In2AlGaSe6 (indium aluminum gallium selenide) [#1] by HSE06 hybrid DFT (remark: doubtful: it includes the strain energy of another functional's geometry) → energy of mixing from InGaSe3 and InAlSe3 in the Cc structure 0.303 meV/atom